DFT results

## Ba2SrIn2AsP3 (Cm)
r2SCAN meta-GGA results
hole effective mass (harmonic mean over directions): 0.639 m0
maximum phonon frequency at Γ (simulation cell): 302.2 cm^-1
Ba2SrIn2As4–Ba2SrIn2P4 mixing energy (C2/m endmembers as reference): 5.507 meV atom⁻¹

## PtPdCa2H8 (C2/m, #12)
DFT (PBEsol) results
hole effective mass (harmonic mean over directions): 0.569 m0
isotropic shear modulus μ (Hill approximation): 18.74 GPa
polycrystalline Young's modulus (Hill): 49.75 GPa
maximum phonon frequency at Γ (simulation cell): 2095 cm^-1
CaPtH4–CaPdH4 mixing energy (Immm endmembers as reference): 0.199 meV atom⁻¹
Poisson's ratio (Voigt–Reuss–Hill average): 0.327

## MnCoF6 (R-3)
HSE06 hybrid DFT results
remark: not the ground state; doubtful
hole effective mass (harmonic mean over directions): 6.878 m0

## ordered SrBr0.25Cl1.75 (Pm, #6)
r2SCAN meta-GGA results
remark: doubtful
hole effective mass (harmonic mean over directions): 1.623 m0

## MgCaSrTe3 (C2/c, #15)
DFT (PBEsol) results
hole effective mass (harmonic mean over directions): 0.322 m0
isotropic shear modulus μ (Hill approximation): 23.60 GPa
polycrystalline Young's modulus (Hill): 59.28 GPa
Poisson's ratio (Voigt–Reuss–Hill average): 0.256
polycrystalline longitudinal sound velocity: 3.885 km s⁻¹

## PbCaAgLiBr6 (R3, #146)
AM05 results
hole effective mass (harmonic mean over directions): 3.286 m0

## AlCu2BSe4 (I-4, #82)
DFT (PBEsol) results
hole effective mass (harmonic mean over directions): 0.395 m0
isotropic shear modulus μ (Hill approximation): 38.22 GPa
polycrystalline Young's modulus (Hill): 99.80 GPa
elastic constant C11: 117.9 GPa
elastic constant C12: 66.85 GPa

## TiSrF6 (R-3, #148)
r2SCAN meta-GGA results
remark: doubtful
hole effective mass (harmonic mean over directions): 6.479 m0

## Cs2POF5 (I4mm, #107)
DFT-LDA results
remark: doubtful
hole effective mass (harmonic mean over directions): 2.777 m0

## LiInS2 (Pmn21)
HSE06 hybrid DFT results
remark: doubtful
hole effective mass (harmonic mean over directions): 1.155 m0

## SnSrS2 (R-3m, #166)
LDA (VWN) results
hole effective mass (harmonic mean over directions): 0.350 m0

## Zn4SSe2Te (Pmm2, #25)
r²SCAN+D3(BJ)-ATM results
remark: doubtful
hole effective mass (harmonic mean over directions): 0.448 m0

## ScIn3O4Cl2Br2 (Fmm2)
r²SCAN+D3(BJ) results
remark: doubtful
hole effective mass (harmonic mean over directions): 1.694 m0

## YSr2SbO6 (C2/m, #12)
r2SCAN meta-GGA results
remark: doubtful
hole effective mass (harmonic mean over directions): 2.264 m0

## ScBrI2 (C2/m, #12)
r²SCAN+D3(BJ)+SOC results
hole effective mass (harmonic mean over directions): 0.579 m0

## AgCuHgSiS4 (I-4)
DFT (PBEsol) results
hole effective mass (harmonic mean over directions): 0.293 m0

## Cd2SrRbKS4 (Cm, #8)
r2SCAN meta-GGA results
remark: doubtful
hole effective mass (harmonic mean over directions): 1.123 m0

## Cd3MoN4 (Pmn21)
r2SCAN meta-GGA results
remark: doubtful
hole effective mass (harmonic mean over directions): 1.353 m0

## Rb2CsBr3F6 (C2/m, #12)
DFT (PBEsol) results
hole effective mass (harmonic mean over directions): 2.958 m0
maximum phonon frequency at Γ (simulation cell): 456.1 cm^-1
RbBrF2–CsBrF2 mixing energy (R-3m endmembers as reference): 0.334 meV atom⁻¹

## CsLi2Sb (Amm2)
r2SCAN meta-GGA results
remark: doubtful
hole effective mass (harmonic mean over directions): 0.409 m0

## TiZrHf2Se8 (C2/m, #12)
r2SCAN meta-GGA results
hole effective mass (harmonic mean over directions): 0.236 m0

## Al4GaP3As2 (R3m, #160)
DFT (PBEsol) results
hole effective mass (harmonic mean over directions): 0.264 m0

## Al2BiLaO6 (Imm2, #44)
r2SCAN meta-GGA results
hole effective mass (harmonic mean over directions): 1.427 m0

## MgPbSnS3 (P3m1)
EV93 results
hole effective mass (harmonic mean over directions): 0.265 m0

## GaCu2BTe2Se2 (C2, #5)
TASK results
hole effective mass (harmonic mean over directions): 0.454 m0

## BSi2As (I-42d)
TASK results
hole effective mass (harmonic mean over directions): 0.244 m0

## Mg2Rb2H4ClF (I4/mmm, #139)
DFT (PBEsol) results
hole effective mass (harmonic mean over directions): 0.605 m0
isotropic shear modulus μ (Hill approximation): 27.57 GPa
polycrystalline Young's modulus (Hill): 67.36 GPa
maximum phonon frequency at Γ (simulation cell): 1074 cm^-1
Poisson's ratio (Voigt–Reuss–Hill average): 0.222
polycrystalline longitudinal sound velocity: 5.134 km s⁻¹

## ordered PbS0.4Te0.6 (C2/m, #12)
r2SCAN meta-GGA results
hole effective mass (harmonic mean over directions): 0.141 m0

## Cd3MgTe2S2 (Fmm2, #42)
AM05 results
hole effective mass (harmonic mean over directions): 0.279 m0
isotropic shear modulus μ (Hill approximation): 14.91 GPa
polycrystalline Young's modulus (Hill): 40.38 GPa
maximum phonon frequency at Γ (simulation cell): 314.2 cm^-1
MgCd3Te4–MgCd3S4 mixing energy (I-42m endmembers as reference): 39.84 meV atom⁻¹
Poisson's ratio (Voigt–Reuss–Hill average): 0.353

## Sc2Ca3O6 (I4/mmm, #139)
vdW-DF2 results
hole effective mass (harmonic mean over directions): 1.341 m0

## YSi2TaO8 (I-4m2, #119)
DFT (PBEsol) results
hole effective mass (harmonic mean over directions): 2.420 m0
isotropic shear modulus μ (Hill approximation): 98.41 GPa
polycrystalline Young's modulus (Hill): 256.2 GPa
elastic constant C11: 404.8 GPa
elastic constant C12: 60.20 GPa

## MgK2SiS4 (I-42m, #121)
TASK results
hole effective mass (harmonic mean over directions): 1.574 m0